Formula; Symmetry; Case; Theory; Remark; Result; experimental value
IrGe; Pnma; (100) surface, 11.1 Å film; DFT (PBEsol); -; γ_surf 2.32 J/m²; -
cubic pyrochlore Ca2Nb2O7; -; Cu substituting for Ca, 1 in 8; HSE06 hybrid DFT; doubtful; calculated width of the largest electronic gap close to EF 2.656 eV; undoped Ca2Nb2O7 (phase not stated): band gap 4.3 eV (powder)
YCoC; P42/mmc; O substituting for C, 1 in 8; HSE06 hybrid DFT; doubtful: it includes the strain energy of another functional's geometry; substitutional energy -4.21 eV; -
Ga5Al2Sb7; P1, No. 1; neutral Sb on the Ga site (site 2 of 3), 28-atom cell, from the pure elements; r2SCAN-L; doubtful: it includes the strain energy of another functional's geometry; ΔEf 2.04 eV; -
TaPt; Pmma; -; PET-OMAD-S (machine-learned potential); -; mean atomic volume 15.9 Å^3/atom; -
ScPd7Ga2; I4/mmm, No. 139; -; HISS; -; average DOS within approximately ±0.2 eV of the Fermi level 0.134 states/eV per atom; -
SrLaSi4; I-4m2, No. 119; Ba substituting for Sr, 1 in 9; r2SCAN meta-GGA; -; "unit-cell parameter a 4.457 Å; unit-cell parameter c 13.61 Å; ⟨dNN⟩ (dopant site, 12-fold coordination) 3.334 Å; relative change in mean atomic volume 0.649 %"; -
Ni3Pd3C2; C2, No. 5; -; HSE06 hybrid DFT; -; mean atomic volume 11.3 Å^3/atom; -
ScPdCu; Cmcm, No. 63; (100)-oriented surface, 6.4 Å film; HSE06 hybrid DFT; doubtful: it includes the strain energy of another functional's geometry; γ_surf 1.41 J/m²; -
Hf4ZrSTe9; Cm, No. 8; sheet, 1 layer; vdW-DF3-opt2; -; WF 5.01 eV; -
Ca4AlSn3; I4/mcm, No. 140; (101)-oriented surface, 5.3 Å film; DFT (PBEsol); -; γ_surf 0.78 J/m²; -
Ti2ZnAl3; Cmmm, No. 65; -; DFT (PBEsol); without LO-TO splitting; highest optical phonon frequency at Γ 341 1/cm; -
Sr2ScO3F; P4/nmm, No. 129; (100)-oriented surface, 4.0 Å film; SOGGA; -; E_vac − E_CBM 1.36 eV; -
Pt3Al; P4/mbm, No. 127; Zn substituting for Pt (site 2 of 3), 1 in 24; OFR2; doubtful: it includes the strain energy of another functional's geometry; substitutional energy -0.40 eV; -
Sc5Ga2Sn; Fmmm, No. 69; Pb substituting for Sn, 1 in 4; DFT (PBEsol); -; substitutional energy 0.53 eV; -
Sc4Rh2CoZn; R-3m; Cu substituting for Rh, 1 in 8; r2SCAN+rVV10; -; substitutional energy 1.43 eV; -